{"compound": "Cu2BeSiSe4", "space_group": "I-42m", "system": "Cu-on-Be antisite, in the growth that favours it most", "method": "r2SCAN with HSE06 band edges", "formation energy with the Fermi level at midgap [eV]": -0.48}